DFT-r2SCAN gives monoclinic (P21/c) ZrO2 with Y on 6.25% of the cation sites and Nb on 6.25% of the cation sites (stress-free, one quasi-random Zr28Y2Nb2O64 cell) a tr(ε^S)/3 (static, relative) of 21.0, a smallest principal component of the clamped static dielectric tensor of 17.0, a median principal value of the static relative permittivity tensor, constant strain of 22.2 and a largest principal low-frequency dielectric constant, clamped (fixed strain) of 23.9.
DFT (LDA) predicts that perovskite-phase LaAlO$_3$ ((110) epilayer, biaxial strain +2%, SG C2/c, pseudocubic a ≤ b, single domain, T = 0 K, const. strain) (remark: not checked against measurements) has an isotropic average of the static dielectric tensor of 27.8, a static dielectric constant perpendicular to the film of 25.5, a static dielectric constant along a of 26.5, a static dielectric tensor component ε$_{bb}$ of 26.6 and a static dielectric constant along c of 30.2.